crystal & symmetry & system & functional & remark & result & expt. \\
\hline
(11-20) B4 magnesium oxide surface & - & 5.0 Å thick & PET-OMAD-S (machine-learned potential) & - & specific surface energy 1.49 J m-2 & MgO (Fm-3m): mean surface energy = 1.04 J/m² (powder, smoke particles, heat of solution) \\
Hg$_2$ZnTe$_3$ & No. 5 & In$_\text{Hg}$, on 1 of 8 sublattice sites & r2SCAN & - & energy of substitution 0.23 eV & - \\
HfTaZr2Fe8 & P3m1 & - & PBEsol & - & enthalpy of formation -0.29 eV/atom & - \\
(11-20) LuScPt$_2$Bi$_2$ surface & No. 160 & 4.7 Å thick & r2SCAN & doubtful: it includes the strain energy of another functional's geometry & specific surface energy 1.05 J m-2 & - \\